When TiPd2 (I4mm, no. 107) is calculated with DFT-r2SCAN, the lattice constant a is 9.743 Å and the lattice constant c is 8.662 Å.
We ran r²SCAN+rVV10 on Zr2Sn2S3Se5 (P3m1) and found that its lattice constant a is 3.753 Å and its lattice constant c is 24.36 Å.
When Mo8Cr4S8AsSe15 (P3m1, no. 156) is calculated with r²SCAN+rVV10, the lattice constant a is 6.586 Å and the lattice constant c is 19.32 Å.
We ran DFT-r2SCAN on a substitutional Ta impurity at the Mn site in τ-MnAl (P4/mmm, no. 123) (1 out of 16) and found that its lattice constant a is 2.724 Å, its lattice constant c is 3.703 Å, its mean distance from the doped site to its 12 nearest neighbours is 2.741 Å and its change in volume per atom is 2.487 %.
When a substitutional Ag impurity at the Pt site (next to 1 Au, 10 Pt and 1 Sn) in Pt4AuSn (P21/m, no. 11) (1 out of 16) is calculated with DFT-r2SCAN, the lattice constant a is 4.826 Å, the lattice constant b is 5.887 Å, the lattice constant c is 6.961 Å, the mean distance from the doped site to its 12 nearest neighbours is 2.868 Å and the change in volume per atom is 0.538 %.
When a substitutional Zn impurity at the Ag site in Cs4Au3Ag (Pmm2, no. 25) (1 out of 4) is calculated with DFT-r2SCAN, the lattice constant a is 4.998 Å, the lattice constant b is 5.141 Å, the lattice constant c is 12.80 Å, the mean distance from the doped site to its 2 nearest neighbours is 2.572 Å and the change in volume per atom is 0.233 %.
When BaAu3Ge (I4mm, no. 107) is calculated with DFT-r2SCAN, the lattice constant a is 4.810 Å, the lattice constant c is 10.14 Å, the density is 11.33 g/cm³, the mean distance to the nearest neighbour is 2.739 Å and the shortest distance between two atoms is 2.549 Å.
When a substitutional Cl impurity at the Se site in YScSe2 (R-3m, no. 166) (1 out of 14) is calculated with DFT-r2SCAN, the lattice constant a is 3.973 Å, the lattice constant c is 19.46 Å, the mean distance from the doped site to its 6 nearest neighbours is 3.026 Å and the change in volume per atom is 0.252 %.
When a substitutional Pb atom (12-fold site) in W (Pm-3n, no. 223) (1 out of 32) is calculated with DFT-r2SCAN, the lattice constant a is 5.071 Å, the mean distance from the doped site to its 12 nearest neighbours is 2.902 Å and the change in volume per atom is 1.007 %.
We ran DFT-r2SCAN on Al substituting for Cd in MgCdZn4S6 (R3) (1 in 4) and found that its lattice constant a is 6.757 Å, its lattice constant c is 19.09 Å, its mean distance from the doped site to its 4 nearest neighbours is 2.286 Å and its change in volume per atom is -0.091 %.
We ran DFT-r2SCAN on BaMnNiP2 (I-4m2, no. 119) and found that its lattice constant a is 3.771 Å and its lattice constant c is 12.71 Å.
We ran DFT-r2SCAN on a substitutional Al impurity at the Zn site in BeZn3S4 (P-43m, no. 215) (1 out of 12) and found that its lattice constant a is 5.258 Å, its mean distance from the doped site to its 4 nearest neighbours is 2.279 Å and its change in volume per atom is -0.066 %.
When a substitutional Te impurity at the I site (site 3 of 6) in MgI2 (P3m1, no. 156) (1 out of 24) is calculated with r²SCAN+D3(BJ), the lattice constant a is 4.140 Å, the lattice constant c is 20.79 Å, the mean distance from the doped site to its 3 nearest neighbours is 2.934 Å and the change in volume per atom is -0.378 %.
When H substituting for O in IrO2 (Pa-3) (12.5% H) is calculated with DFT-r2SCAN, the lattice constant a is 4.852 Å, the mean distance from the doped site to its 3 nearest neighbours is 1.928 Å and the change in volume per atom is -1.784 %.
We ran DFT-r2SCAN on Ti2Ta (P6/mmm, no. 191) and found that its lattice constant a is 4.655 Å, its lattice constant c is 2.781 Å, its density is 8.803 g/cm³, its mean distance to the nearest neighbour is 2.719 Å and its shortest distance between two atoms is 2.688 Å.
We ran DFT-r2SCAN on a substitutional P impurity at the O site (site 5 of 8) in BaHf2O5 (C2/m, no. 12) (1 out of 30) and found that its lattice constant a is 18.34 Å, its lattice constant b is 4.099 Å, its lattice constant c is 9.927 Å, its mean distance from the doped site to its nearest neighbour is 2.468 Å and its change in volume per atom is 1.812 %.
When a substitutional Cu impurity at the Si site in cubic perovskite SrSiO3 (1 out of 8) is calculated with DFT-r2SCAN, the lattice constant a is 3.692 Å, the mean distance from the doped site to its 6 nearest neighbours is 1.978 Å and the change in volume per atom is 2.832 %.
We ran DFT-r2SCAN on a substitutional Hg impurity at the Zn site (14-fold site) in Cu4Zn8Sn (C2/m, no. 12) (1 out of 16) and found that its lattice constant a is 10.06 Å, its lattice constant b is 8.672 Å, its lattice constant c is 5.045 Å, its mean distance from the doped site to its 14 nearest neighbours is 2.910 Å and its change in volume per atom is 2.013 %.
We ran r²SCAN+D3(BJ) on a substitutional Al impurity at the Cd site in PbCdI4 (C2/m, no. 12) (1 out of 6) and found that its lattice constant a is 15.90 Å, its lattice constant b is 4.386 Å, its lattice constant c is 7.754 Å, its mean distance from the doped site to its 6 nearest neighbours is 2.984 Å and its change in volume per atom is -0.674 %.
As measured, EuMo6Se8 (R-3) has a = 9.51, c = 12 Å (rhombohedral, hexagonal axes). When EuMo6Se8 (R-3, no. 148) is calculated with DFT-PBEsol, the lattice constant a is 9.374 Å and the lattice constant c is 11.94 Å.
When a substitutional Ni impurity at the Sn site in NiAs-type SnCu (1 out of 16) is calculated with DFT-r2SCAN, the lattice constant a is 4.092 Å, the lattice constant c is 5.014 Å, the mean distance from the doped site to its 6 nearest neighbours is 2.588 Å and the change in volume per atom is -2.215 %.
When GeSi13 (C2, no. 5) is calculated with DFT-PBEsol, the lattice constant a is 12.18 Å, the lattice constant b is 5.448 Å and the lattice constant c is 8.614 Å.
We ran DFT-r2SCAN on Mn substituting for V in paramontroseite VO2 (Pnma) (12.5% Mn) and found that its lattice constant a is 9.234 Å, its lattice constant b is 2.850 Å, its lattice constant c is 4.801 Å, its mean distance from the doped site to its 6 nearest neighbours is 1.935 Å and its change in volume per atom is -0.175 %.
When V substituting for Hf in Hf2S (P63/mmc) (1 in 16) is calculated with DFT-r2SCAN, the lattice constant a is 3.365 Å, the lattice constant c is 11.72 Å, the mean distance from the doped site to its 3 nearest neighbours is 2.511 Å and the change in volume per atom is -1.148 %.